compound  space group  functional  remark  formation energy per atom [eV per atom]
Hf2Ti2P5  C2/m, #12  rVV10  -  -0.9
Y4N3  R-3m  DFT (LDA)  doubtful: it includes the strain energy of another functional's geometry  -1.8
Zr8Ir5RhCo2  Cm  DFT-r2SCAN  -  -0.8
KAuBr3  C2/m  vdW-DF3-opt2  doubtful: it includes the strain energy of another functional's geometry  -1.0